Calculated properties

| formula | theory | remark | E_sub (Si replacing Ru, solid Si and Ru as references) [eV] | segregation energy E_seg with respect to the same type of site at a depth of 4.3 Å (negative if this site is favoured) [eV] |
|---|---|---|---|---|
| Si in place of one Ru atom 1.3 Å below the Al-terminated RuAl(100) surface | BEEF-vdW on rescaled rev-vdW-DF2 geometries | the same calculation in rev-vdW-DF2 missed its lab check on pure metals | 1.52 | 0.77 |